Calculated properties

At the PBE level, a neutral In-on-Ga antisite in InGaO3 [P63/mmc] (30-atom cell) shows an average outward relaxation of the first-neighbor shell around the defect of 0.134 Å and a maximum host-atom displacement Δr_max of 0.149 Å.